Simulation summary

compound & space group & system & theory & near-Fermi-level density of states (DOS, window half-width ≈ 0.4 eV) [states/eV per atom] \\
\hline
Ba$_{2}$Ir$_{3}$AgSn$_{4}$ & No. 21 & bismuth atom occupying a tin lattice site (site 1 of 3), on 1 of 12 sublattice sites & optB86b-vdW & 0.676 \\
HfZr$_{3}$N$_{4}$ & No. 123 & - & DFT-r2SCAN & 0.324 \\